First-principles data

[PBE] IrPtGeSi (Pm, No. 6): shortest Si–X distance (X in the first shell) = 2.406 Å, maximum first-shell Si–neighbour separation r_max = 2.925 Å
[PBEsol] ordered Ge0.5SiSn0.5C (Cm, No. 8): shortest Si–X distance (X in the first shell) = 1.889 Å, maximum first-shell Si–neighbour separation r_max = 1.996 Å
[PBEsol] ZrTi3Si4 (Pm): shortest Si–X distance (X in the first shell) = 2.399 Å, maximum first-shell Si–neighbour separation r_max = 2.847 Å
[PBE] ordered Sn1.5Ge0.5SiN4 (Pm, No. 6): shortest Si–X distance (X in the first shell) = 1.730 Å, maximum first-shell Si–neighbour separation r_max = 1.842 Å
[PBEsol] Ge11Si (Cm): shortest Si–X distance (X in the first shell) = 2.414 Å, maximum first-shell Si–neighbour separation r_max = 2.427 Å
[PBEsol] HfSiC2 (Cm, No. 8): shortest Si–X distance (X in the first shell) = 1.845 Å, maximum first-shell Si–neighbour separation r_max = 1.989 Å
[PBE] WSiC2 (Pm, No. 6): shortest Si–X distance (X in the first shell) = 1.843 Å, maximum first-shell Si–neighbour separation r_max = 1.991 Å
[PBE] Sr2PdZnSi6 (Cm, No. 8): shortest Si–X distance (X in the first shell) = 2.443 Å, maximum first-shell Si–neighbour separation r_max = 2.560 Å